Formula  Theory  Remark  Result
amorphous B53Al31Si16 oxynitride with 32% N  DFT-r2SCAN  a learned potential made the glass  static relative permittivity εr 5.80
amorphous Si72B18H10 at 2.249 g/cm³  r2SCAN+rVV10  a learned potential made the glass  Young's modulus 110 GPa; mean coordination number (MCN) 4.23; average distance between bonded atoms 2.226 Å; per-atom formation energy 0.279 eV per atom; P 0.014 GPa
a-(HfO2)0.375(SiO2)0.375(Ta2O5)0.15(Al2O3)0.1  r2SCAN+rVV10  a learned potential made the glass  mass density (ρ) 5.912 g/cm^3; Young's modulus 102 GPa; mean cation coordination number 5.11; average distance between bonded atoms 1.908 Å; per-atom formation energy -3.22 eV per atom
amorphous Si55B26Al19 oxide  r2SCAN+rVV10  a learned potential made the glass  mass density (ρ) 2.196 g/cm^3; Young's modulus 60.1 GPa; mean cation coordination number 3.77; average distance between bonded atoms 1.593 Å; per-atom formation energy -2.87 eV per atom
a-(La2O3)0.429(TiO2)0.414(SiO2)0.157  r2SCAN with HSE06's shift  a learned potential made the glass  theoretical E_Tauc 4.76 eV; refractive index at a wavelength of 633 nm 2.065
amorphous Mo40Al23Y20Zr17 alloy (at.%)  DFT-r2SCAN  a learned potential made the glass  mass density (ρ) 6.397 g/cm^3; mean coordination number (MCN) 12.2; average distance between bonded atoms 3.057 Å; per-atom formation energy 0.0224 eV per atom
a-Si0.63B0.37O0.815N0.667  r2SCAN with HSE06's shift  a learned potential made the glass  theoretical E_Tauc 4.91 eV; refractive index at a wavelength of 633 nm 1.661
a-(SnO2)0.62(In2O3)0.117(WO3)0.211(Al2O3)0.053  r2SCAN+rVV10  a learned potential made the glass  mass density (ρ) 6.504 g/cm^3; Young's modulus 113 GPa; mean cation coordination number 5.64; average distance between bonded atoms 2.032 Å; per-atom formation energy -1.97 eV per atom